crystal	symmetry	case	theory	remark	E − E(nonmagnetic) per 6-atom cell [eV]
osmium monosilicide (OsSi)	Pm3̄m	freestanding [110]-oriented nanowire, 0.48 nm in diameter,, 6 atoms per repeat, as Os3Si3, in a competing spin state with moments of up to 0.08 μB that sum to 0.07 μB	r2SCAN	partly reconstructed from the ideal cut	0.001